Q: What does r2SCAN+rVV10 give for the band of the torsion of OH bonded to Si (one mode per cell) at the reacting site after the step O-HfCl3* + glycol → O-HfCl2(OCH2CH2OH)* + HCl (earlier: HfCl4 binds at O-H and loses Cl as HCl) on α-cristobalite SiO2(101) with 4.9 single silanols per nm² (1.6 nm² cell) (remark: not checked against measurements; the product may have lower forms)?
A: The per-cell infrared absorption intensity for light polarized normal to the surface is 2.5 km/mol.